Simulation summary

Co at the coincidence interface of Mo(110) with TiN(001), one solute atom per 0.84 nm², matched at 12:10 surface cells, rotated by 26.2°, TiN strained by -1.9% and -4.1%; r2SCAN (remark: this method missed its lab check; an idealized interface, with no sites tried inside the TiN; the fracture surfaces are metastable); change in Griffith work of interfacial separation per solute atom (Rice-Wang, negative if embrittling), solute on the TiN fracture surface 3.23 eV; solute-induced change in the work of separation per unit area, with the solute left on the TiN fracture surface 0.61 J m⁻²
Mo segregant at the coincidence interface between Ir(111) and β-Si$_3$N$_4$(0001), Γ = 1/1.60 atoms/nm², 25:3 interface supercell, twisted by 30°, Si$_3$N$_4$ lattice strained 3.2% and 3.2%; PBEsol (remark: the same calculation in r2SCAN missed its lab check; an idealized interface, with no sites tried inside the Si3N4; the fracture surfaces are metastable); Rice-Wang strengthening energy per solute atom (positive = strengthening, negative = embrittling), solute remaining on the Ir surface 0.04 eV
interstitial C at the coincidence interface of Si-terminated CoSi2(111) with β-Si3N4(0001), one solute atom per 0.49 nm², matched at 4:1 surface cells, rotated by 0°, Si3N4 strained by -1.2% and -1.2%; PBEsol (remark: the same calculation in r2SCAN missed its lab check; an idealized interface, with no sites tried inside the Si3N4; it's nearly two separate defects in one place; depends on the coverage, as the cell is narrow; the fracture surfaces are metastable; holds only for this coverage, as the guest rebuilds the face; includes a transfer of charge that parted faces wouldn't have); change in Griffith work of interfacial separation per solute atom (Rice-Wang, negative if embrittling), solute on the Si$_3$N$_4$ fracture surface -1.17 eV
Sn at the Σ5 (310)[001] symmetric tilt grain boundary in fcc Ir, one solute atom per 0.94 nm²; RPBE (remark: only its sign in r2SCAN was checked against measurements); free-surface minus interface segregation energy per solute atom (Rice-Wang, negative = embrittling), with the solute at its as-cleaved surface site -1.23 eV
Zn substituting for Al at the Σ3 (112)[1-10] symmetric tilt grain boundary in CsCl-type RhAl, one solute atom per 0.87 nm²; r2SCAN (remark: not checked against measurements); effect of solute on work of separation, per solute atom, Rice-Wang (positive = cohesion-enhancing, negative = embrittling), ground-state solute site on either fracture surface -0.02 eV; ΔW$_{sep}$ (solute at its lowest-energy fracture-surface site) 0.00 J m⁻²; solute segregation energy to the free surface of RhAl, substitutional bulk reference, most favourable site on either fracture surface (negative favours segregation) -0.03 eV
Ti replacing Al at the coincidence-site interface joining the (110) face of NiAl to the N-terminated (000$\bar{1}$) face of wurtzite AlN, Γ = 1/0.93 atoms/nm², 8:11 interface supercell, twisted by 12.4°, AlN lattice strained 3.7% and -2.7%; r2SCAN (remark: this method missed its lab check; an idealized interface, with no sites tried inside the AlN; the conductor would break within itself first); change in Griffith work of interfacial separation per solute atom (Rice-Wang, negative if embrittling), solute on the NiAl fracture surface 0.53 eV; solute-induced change in the work of separation per unit area, with the solute left on the NiAl fracture surface 0.09 J m⁻²
C at the coincidence interface of Ru(0001) with N-terminated wurtzite AlN(000-1), one solute atom per 0.76 nm², matched at 4:3 surface cells, rotated by 30°, AlN strained by 0.5% and 0.5%; r2SCAN (remark: this method missed its lab check; an idealized interface, with no sites tried inside the AlN; includes a transfer of charge that parted faces wouldn't have); change in Griffith work of interfacial separation per solute atom (Rice-Wang, negative if embrittling), solute on the AlN fracture surface -1.84 eV; solute-induced change in the work of separation per unit area, with the solute left on the AlN fracture surface -0.39 J m⁻²
Mo impurity at the Σ9 (114)[1$\bar{1}$0] symmetric tilt grain boundary in face-centered cubic Rh, 1 solute atom per 1.23 nm²; RPBE (remark: only its sign in r2SCAN was checked against measurements; the fracture surfaces are metastable); effect of solute on work of separation, per solute atom, Rice-Wang (positive = cohesion-enhancing, negative = embrittling), ground-state solute site on either fracture surface -0.27 eV
Ge at the (11-23)[1-100] symmetric tilt grain boundary in hcp Ru, one solute atom per 0.83 nm²; r2SCAN (remark: only its sign was checked against measurements; the host has moments that may be an artifact); effect of solute on work of separation, per solute atom, Rice-Wang (positive = cohesion-enhancing, negative = embrittling), ground-state solute site on either fracture surface -1.45 eV; ΔW$_{sep}$ (solute at its lowest-energy fracture-surface site) -0.28 J m⁻²
Mn segregated at the Σ9 (221)[1$\bar{1}$0] symmetric tilt grain boundary in bcc Mo, 1 solute atom per 0.89 nm²; RPBE (remark: only its sign in r2SCAN was checked against measurements); effect of solute on work of separation, per solute atom, Rice-Wang (positive = cohesion-enhancing, negative = embrittling), ground-state solute site on either fracture surface 0.27 eV
Al substituting for Ni at the coincidence interface of Si-terminated NiSi$_2$(111) with Ta-terminated WC-type TaN(0001), Γ = 1/0.88 atoms/nm², 7:12 interface supercell, twisted by 10.9°, TaN lattice strained -1% and -1%; r2SCAN (remark: this method missed its lab check; an idealized interface, with no sites tried inside the TaN; the host has moments that may be an artifact; the conductor would break within itself first); change in Griffith work of interfacial separation per solute atom (Rice-Wang, negative if embrittling), solute on the NiSi$_2$ fracture surface 0.37 eV; solute-induced change in the work of separation per unit area, with the solute left on the NiSi$_2$ fracture surface 0.07 J m⁻²
tantalum at the Σ5 (210)[001] symmetric tilt grain boundary in bcc tungsten, 1 solute atom per 0.90 nm²; RPBE (remark: only its sign in r2SCAN was checked against measurements); effect of solute on work of separation, per solute atom, Rice-Wang (positive = cohesion-enhancing, negative = embrittling), ground-state solute site on either fracture surface 0.03 eV
S substituting for Ni at the coincidence interface of Si-terminated NiSi$_2$(111) with N-terminated TiN(111), Γ = 1/0.88 atoms/nm², 7:12 interface supercell, twisted by 10.9°, TiN lattice strained -2.8% and -2.8%; RPBE (remark: the same calculation in r2SCAN missed its lab check; an idealized interface, with no sites tried inside the TiN; the fracture surfaces are metastable; the conductor would break within itself first); change in Griffith work of interfacial separation per solute atom (Rice-Wang, negative if embrittling), solute on the NiSi$_2$ fracture surface -2.23 eV
substitutional Ru on Mo sites at the MoSi$_2$(110)/TiN(111) interface (tetragonal MoSi$_2$, Ti-terminated TiN), Γ = 1/0.71 atoms/nm², 4:9 interface supercell, twisted by 0.1°, TiN lattice strained 0.9% and 0.6%; r2SCAN (remark: this method missed its lab check; an idealized interface, with no sites tried inside the TiN; the conductor would break within itself first); change in Griffith work of interfacial separation per solute atom (Rice-Wang, negative if embrittling), solute on the MoSi$_2$ fracture surface -0.83 eV; solute-induced change in the work of separation per unit area, with the solute left on the MoSi$_2$ fracture surface -0.19 J m⁻²
arsenic substituted on an Si site at the coincidence interface of Pnma NiSi(010) with bilayer graphene, solute density one per 1.13 nm², 4:21 coincidence cell, 12.6° rotation, graphene strained by 2.4% and 1%; r2SCAN+rVV10 (remark: the same calculation in r2SCAN missed its lab check; an idealized interface, with no sites tried inside the graphene); change in Griffith work of interfacial separation per solute atom (Rice-Wang, negative if embrittling), solute on the NiSi fracture surface 0.00 eV; solute-induced change in the work of separation per unit area, with the solute left on the NiSi fracture surface 0.00 J m⁻²
substitutional Mg on Si sites at the (113) twin boundary of C54-TiSi$_2$, 1 solute atom per 0.72 nm², axes chosen with a < b < c; PBEsol (remark: not checked against measurements; the fracture surfaces are metastable); free-surface minus interface segregation energy per solute atom (Rice-Wang, negative = embrittling), with the solute at its as-cleaved surface site -0.33 eV
Sn at the coincidence interface of Rh(111) with Ta-terminated WC-type TaN(0001), one solute atom per 1.00 nm², matched at 16:13 surface cells, rotated by 13.9°, TaN strained by 1.5% and 1.5%; PBEsol (remark: the same calculation in r2SCAN missed its lab check; an idealized interface, with no sites tried inside the TaN; the conductor would break within itself first); Rice-Wang strengthening energy per solute atom (positive = strengthening, negative = embrittling), solute remaining on the Rh surface -1.28 eV
Ti substituting for Si at the coincidence interface of tetragonal MoSi2(110) with Si-terminated 3C-SiC(111), one solute atom per 0.71 nm², matched at 4:9 surface cells, rotated by 0.1°, SiC strained by -2% and -2.3%; r2SCAN (remark: this method missed its lab check; an idealized interface, with no sites tried inside the SiC; includes a transfer of charge that parted faces wouldn't have); change in Griffith work of interfacial separation per solute atom (Rice-Wang, negative if embrittling), solute on the SiC fracture surface 2.15 eV; solute-induced change in the work of separation per unit area, with the solute left on the SiC fracture surface 0.49 J m⁻²
P at the coincidence interface of Cu(111) with Ti(0001), one solute atom per 0.66 nm², matched at 4:3 surface cells, rotated by 30°, Ti strained by -0.6% and -0.6%; PBEsol (remark: the same calculation in r2SCAN missed its lab check; an idealized interface, with no sites tried inside the Ti; the conductor would break within itself first); Rice-Wang strengthening energy per solute atom (positive = strengthening, negative = embrittling), solute remaining on the Cu surface -0.22 eV
Y segregant at the coincidence interface between Cu(111) and β-Si$_3$N$_4$(0001), Γ = 1/0.50 atoms/nm², 9:1 interface supercell, twisted by 0°, Si$_3$N$_4$ lattice strained -0.3% and -0.3%; RPBE (remark: the same calculation in r2SCAN missed its lab check; an idealized interface, with no sites tried inside the Si3N4; the conductor would break within itself first; the fracture surfaces are metastable; includes a transfer of charge that parted faces wouldn't have); change in Griffith work of interfacial separation per solute atom (Rice-Wang, negative if embrittling), solute on the Si$_3$N$_4$ fracture surface -0.67 eV
Mn substitution for Ni at the (111) TB in MnP-type NiSi, 1 solute atom per 1.14 nm²; RPBE (remark: not checked against measurements; the cut leaves faces that lie above the crystal's plain ones); effect of solute on work of separation, per solute atom, Rice-Wang (positive = cohesion-enhancing, negative = embrittling), ground-state solute site on either fracture surface 0.37 eV
Ru at the coincidence boundary between Ir (111) and hexagonal wurtzite AlN (000$\bar{1}$) terminated by N, Γ = 1/0.77 atoms/nm², 4:3 interface supercell, twisted by 30°, AlN lattice strained 1% and 1%; PBEsol (remark: the same calculation in r2SCAN missed its lab check; an idealized interface, with no sites tried inside the AlN; the fracture surfaces are metastable; includes a transfer of charge that parted faces wouldn't have); change in Griffith work of interfacial separation per solute atom (Rice-Wang, negative if embrittling), solute on the AlN fracture surface 0.36 eV
interstitial F at the coincidence interface of tetragonal MoSi2(110) with two sheets of graphene, solute density one per 0.71 nm², 4:13 coincidence cell, 13.9° rotation, graphene strained by 2.1% and 1.8%; r2SCAN+rVV10 (remark: the same calculation in r2SCAN missed its lab check; an idealized interface, with no sites tried inside the graphene); Rice-Wang strengthening energy per solute atom (negative if embrittling) with the solute on the graphene fracture surface 2.43 eV; ΔW$_{sep}$ (per unit area, solute on graphene fracture surface) 0.55 J m⁻²
zirconium at the coincidence-lattice interface of iridium (111) with the titanium-terminated (111) face of TiN, Γ = 1/1.02 atoms/nm², 16:13 interface supercell, twisted by 13.9°, TiN lattice strained 0.8% and 0.8%; r2SCAN (remark: this method missed its lab check; an idealized interface, with no sites tried inside the TiN; the conductor would break within itself first); Rice-Wang strengthening energy per solute atom (positive = strengthening, negative = embrittling), solute remaining on the Ir surface -0.70 eV; W$_{sep}$(segregated) − W$_{sep}$(clean), solute on the Ir free surface -0.11 J m⁻²
Mn replacing Ti at the Ta-terminated WC-type TaN(0001)/C54 TiSi$_2$(001) coincidence interface, 1 solute per 1.38 nm², 7:19 surface-cell coincidence, twist 4.2°, TaN strain -1.2% and -1.8%, axes set so that a < b < c; r2SCAN (remark: this method missed its lab check; an idealized interface, with no sites tried inside the TaN; the host has moments that may be an artifact; the conductor would break within itself first); change in Griffith work of interfacial separation per solute atom (Rice-Wang, negative if embrittling), solute on the TiSi$_2$ fracture surface -0.23 eV; solute-induced change in the work of separation per unit area, with the solute left on the TiSi$_2$ fracture surface -0.03 J m⁻²
zinc at the coincidence-lattice interface of rhodium (111) with the nitrogen-terminated (111) face of TiN, Γ = 1/1.00 atoms/nm², 16:13 interface supercell, twisted by 13.9°, TiN lattice strained -0.4% and -0.4%; RPBE (remark: the same calculation in r2SCAN missed its lab check; an idealized interface, with no sites tried inside the TiN); change in Griffith work of interfacial separation per solute atom (Rice-Wang, negative if embrittling), solute on the TiN fracture surface 0.54 eV
H in the Σ5 (001) twist grain boundary of FCC Cu, 1 solute atom per 0.64 nm²; r2SCAN (remark: only its sign was checked against measurements); effect of solute on work of separation, per solute atom, Rice-Wang (positive = cohesion-enhancing, negative = embrittling), ground-state solute site on either fracture surface -0.48 eV; ΔW$_{sep}$ (solute at its lowest-energy fracture-surface site) -0.12 J m⁻²
Al-substituting Ru at the [001] symmetric tilt Σ5 (210) grain boundary in CsCl-type NiAl, 1 solute atom per 0.73 nm²; PBEsol (remark: not checked against measurements); free-surface minus interface segregation energy per solute atom (Rice-Wang, negative = embrittling), with the solute at its as-cleaved surface site 1.50 eV
interstitial nitrogen at the commensurate interface between Ru(0001) and silicon-terminated CoSi$_2$(111), one solute per 0.86 nm² of interface, lattice-matched at 7:13 surface cells with a 5.2° twist, mismatch strain of 2% and 2% taken up by Ru; PBEsol (remark: the same calculation in r2SCAN missed its lab check; an idealized interface, with no sites tried inside the Ru; the conductor would break within itself first); change in Griffith work of interfacial separation per solute atom (Rice-Wang, negative if embrittling), solute on the CoSi$_2$ fracture surface -0.68 eV
Al at the coincidence interface of Ru(0001) with two sheets of graphene, one solute atom per 0.82 nm², matched at 13:16 surface cells, rotated by 13.9°, graphene strained by -1% and -1%; r2SCAN+rVV10 (remark: the same calculation in r2SCAN missed its lab check; an idealized interface, with no sites tried inside the graphene); Rice-Wang strengthening energy per solute atom (negative if embrittling) with the solute on the graphene fracture surface 4.28 eV; ΔW$_{sep}$ (per unit area, solute on graphene fracture surface) 0.84 J m⁻²
Ni at the coincidence interface of Ru(0001) with N-terminated WC-type TaN(0001), one solute atom per 1.01 nm², matched at 16:13 surface cells, rotated by 13.9°, TaN strained by 2.2% and 2.2%; PBEsol (remark: the same calculation in r2SCAN missed its lab check; an idealized interface, with no sites tried inside the TaN; the fracture surfaces are metastable); change in Griffith work of interfacial separation per solute atom (Rice-Wang, negative if embrittling), solute on the TaN fracture surface 0.10 eV
C substituting for N at the Σ5 (210)[001] symmetric tilt grain boundary in rock-salt TiN, one solute atom per 0.80 nm²; RPBE (remark: not checked against measurements); effect of solute on work of separation, per solute atom, Rice-Wang (positive = cohesion-enhancing, negative = embrittling), ground-state solute site on either fracture surface -0.07 eV